First-principles data

formula  symmetry  functional  remark  result
HfWO₄  #109  AM05  -  density of states within about 0.4 eV of the Fermi energy 0.379 states/eV per atom
Ti₄TaWAl₆  #12  AM05  -  density of states within about 0.4 eV of the Fermi energy 0.682 states/eV per atom; alloy formation enthalpy from the Cmmm parent compounds Ti₂TaAl₃ and Ti₂WAl₃ 8.913 meV/atom
Cd3Nd  Fm-3m  DFT-PBEsol  not the ground state  density of states within about 0.4 eV of the Fermi energy 1.708 states/eV per atom; spin polarization near the Fermi level 80.07 %; maximum atom-resolved spin moment 3.346 μ_B
SrIr2Ge2  Fmmm  r2SCAN+SOC  -  density of states within about 0.4 eV of the Fermi energy 0.266 states/eV per atom